First-principles data

At the DFT (r2SCAN) level, NbAg3S4 (space group Pmn2_1) shows a formation energy from the elements of -0.6 eV atom⁻¹.
According to DFT (r2SCAN), La2O3 (space group P2_1/m) has a formation energy from the elements of -3.6 eV atom⁻¹. Experiment gives La2O3 (hexagonal, P-3m1) a formation enthalpy of -428.7 kcal/mol (298.15 K).
According to r2SCAN+rVV10, Be2AsBr (space group I-42d) has a formation energy from the elements of -0.4 eV atom⁻¹.
According to r2SCAN+rVV10, SnRbSb (space group P6_3mc) has a formation energy from the elements of -0.4 eV atom⁻¹.
According to hybrid DFT (HSE06), Ni6Sc2O9 (space group P-31m) has a formation energy from the elements of -2.1 eV atom⁻¹.
At the DFT (r2SCAN) level, Sn2ZnCdO6 (space group R3) shows a formation energy from the elements of -1.7 eV atom⁻¹.
At the r2SCAN+rVV10 level, TiPtBa2O6 (space group Fm-3m) shows a formation energy from the elements of -2.6 eV atom⁻¹.
At the DFT (r2SCAN) level, AgLu23SrBa11O48 (space group P1) shows a formation energy from the elements of -3.4 eV atom⁻¹.
At the HSEsol level, Ge2TeSe (space group R3m) shows a formation energy from the elements of -0.1 eV atom⁻¹.
At the r2SCAN+rVV10 level, W6TaFeSe16 (space group Amm2) shows a formation energy from the elements of -0.6 eV atom⁻¹.
According to r2SCAN+rVV10, In7AgBa2 (space group P-4m2) has a formation energy from the elements of -0.5 eV atom⁻¹.
According to r2SCAN+rVV10, Cu3TaPo4 (space group P-43m) has a formation energy from the elements of 0.0 eV atom⁻¹.
According to DFT (r2SCAN), In4Nb (space group Im-3m) has a formation energy from the elements of 0.0 eV atom⁻¹.
According to DFT (r2SCAN), Ga2SrO4 (space group Pnma) has a formation energy from the elements of -2.4 eV atom⁻¹.
According to r2SCAN+rVV10, RbHfReN4 (space group R-3m) has a formation energy from the elements of -0.8 eV atom⁻¹.
At the DFT (r2SCAN) level, Cs2MgF4 (space group I4/mmm) shows a formation energy from the elements of -3.3 eV atom⁻¹.